According to BEEF-vdW, LaNPt [P42/mmc, No. 131] has a density of states within about 0.2 eV of the Fermi level of 0.487 states/eV per atom.
According to DFT-HSE06, N2SeTi2 [P-3m1, No. 164] (keeping the Zr2N2Se lattice) has a density of states within about 0.2 eV of the Fermi level of 0.143 states/eV per atom.
According to DFT (LDA), alpha-Ti [P63/mmc, No. 194] (+1% [11-20] uniaxial strain, lateral dimensions fixed) has a density of states within about 0.2 eV of the Fermi level of 1.234 states/eV per atom, a mean Fermi velocity of 2.536 10⁵ m/s, an energy relative to the unstrained cell of 0.982 meV/atom and a uniaxial stress, positive in tension of 1.656 GPa.
At the AM05 level, CPbSiSn [R3m, No. 160] shows a density of states within about 0.2 eV of the Fermi level of 0.295 states/eV per atom and a mean Fermi velocity of 8.615 10⁵ m/s.